Calculations on an O atom (bonded to 2 Ga and 1 Zn at 1.89 to 2.02 Å) in a-InGaZnO4 obtained at a quenching rate of 3 K ps⁻¹ (defect-free, quenched sample 3) with r2SCAN meta-GGA (remark: such values missed their lab check; a learned potential made the glass) yield a C_Q(¹⁷O) of -1.79 MHz and a ηQ of 0.54.